First-principles data

Q: What does r²SCAN give for CsBr2F (P4/mmm) (+1% biaxial strain in the (001) plane)?
A: The strain along the (001) plane normal is -0.147 %.

Q: What does PBEsol give for AlBN₂ (P4̄m2) (+1.5% equibiaxial strain in (001))?
A: The strain along the (001) plane normal is -1.028 %.